Calculated properties

| Compound | Symmetry | Case | Functional | Remark | Result | observed |
|---|---|---|---|---|---|---|
| tetragonal ordered Mg$_{0.5}$Zn$_{0.5}$O | I4$_1$/amd, tetragonal | - | DFT-HSE06 | - | calculated band gap 3.76 eV | Mg0.5Zn0.5O (alloy): band gap 4.5 eV (film, metastable solid solution) |
| trigonal W$_2$InRbO$_8$ | P$\bar{3}$m1, trigonal | - | DFT-r2SCAN | - | magnetic moment 0.00 μB per atom | - |
| AgHgSeBr | Pmma | - | DFT-HSE06 | - | calculated band gap 1.91 eV | - |
| WS$_2$:Nb (N_Nb = 10^18.15 cm⁻³, T$_{growth}$ = 575 °C, anion share = 0.7) | - | - | Our DFT code (r²SCAN) | - | log10 of the holes per cm³ 17.66; acceptor level 0.110 eV; log10 of the solubility per cm³ 20.39; supersaturation -0.845 eV | - |
| 7 µm thick 4H-GaN layer with a doping concentration of 1 × 10¹⁶ cm⁻³ | - | - | DFT-PBEsol | - | energy above the binaries 3.4 meV per atom | - |
| triclinic Ac$_8$As$_8$O$_{25}$ | P1, triclinic | neutral O vacancy (VO) | DFT-r2SCAN | - | change of the net moment by a vacancy 0.00 μB | - |
| rhombohedral ZnPbF$_6$ | R$\bar{3}$, rhombohedral | - | r²SCAN's bands and phonons, by Fröhlich's formula | - | Fröhlich coupling α of the more strongly coupled carrier, with r2SCAN's phonons 8.8 | - |
| Ni2TaGa | Fm-3m | - | DFT-r2SCAN | - | formation energy -0.37 eV per atom | - |
| Li2Al3TaO8 | R-3m | - | DFT-r2SCAN | - | calculated least direct gap 4.61 eV | - |
| PbHfF8 | Amm2 | - | r²SCAN+rVV10 | - | magnetic moment 0.00 μB per atom | - |
| hexagonal Tl$_3$OBr | P6$_3$/mmc, hexagonal | (10$\bar{1}$0) surface plane | r²SCAN+rVV10 | - | semilocal ionisation energy 4.87 eV; semilocal electron affinity 3.41 eV | - |
| PuNi | Cmcm | - | DFT-r2SCAN | - | largest atomic moment 4.84 μB; magnetisation 1.65 T; size of the spin polarisation at Fermi level 71 % | - |
| half-Heusler IrHfSb | F$\bar{4}$3m, cubic | - | r²SCAN+rVV10 | - | density 13.21 g/cm³; energy above competing phases -273 meV/atom; cohesive energy 6.72 eV/atom | - |
| orthorhombic KSiHS | Pnma, orthorhombic | - | DFT-HSE06 | - | calculated band gap 2.12 eV | - |
| CdTe, doped with 10^17.4 cm⁻³ Ag, grown at 300 °C with anion share 0.8 | - | - | HSE (33% exact exchange) defect energies in mass action | - | log10 of the holes per cm³ 16.60; log10 of the solubility per cm³ 18.50; supersaturation -0.108 eV | - |
| rhombohedral CdNaF$_3$ | R3c, rhombohedral | - | DFT-r2SCAN | - | formation energy -2.66 eV per atom | - |
| rhombohedral LaRbO$_2$ | R$\bar{3}$m, rhombohedral | - | DFT-r2SCAN | - | density 5.38 g/cm³; energy above competing phases -102 meV/atom; cohesive energy 5.41 eV/atom | - |
| LiBiO3 | C2/m | - | r²SCAN+rVV10 | - | calculated band gap 1.44 eV | LiBiO3 (Pccn): optical gap 1.8 eV (diffuse reflectance) |
| tetragonal Sn$_3$NiBa | I4mm, tetragonal | - | DFT-r2SCAN | - | formation energy -0.49 eV per atom | - |
| tetragonal AuLa$_2$O$_2$ | I4/mmm, tetragonal | (103) surface plane | r²SCAN+rVV10 | - | work function 2.39 eV | - |
| triclinic Tl$_5$TeI$_3$ | P1, triclinic | - | G₀W₀@r²SCAN | - | calculated band gap by G0W0 2.30 eV | - |
| crystal of ZnO with sodium doping of 10^17 per cm³, thermally annealed at 900 °C following 1000 °C growth at anion share 1 under hydrogen at 10^0 bar | - | - | HSE (33% exact exchange) with charged-cell correction | hydrogen from H2 or its compound with the anion, whichever gives it the lower chemical potential | acceptor level 0.508 eV | - |
| GaInSb2 at −1.7% strain | - | - | HSE with spin-orbit coupling, exact exchange interpolated by composition | - | height of the lowest X or L valley 0.244 eV | - |
| MoS$_2$ grown in a hydrogen ambient (10^0 bar, 680 °C, anion share 0.75) with P at a doping level of 10^17.85 cm⁻³ | - | - | VASP (PBEsol with hybrid band edges) | hydrogen from H2 or its compound with the anion, whichever gives it the lower chemical potential | log10 of the holes per cm³ 16.31; log10 of the compensating charge per cm³ 12.76; log10 of the solubility per cm³ 16.78; supersaturation 0.311 eV | - |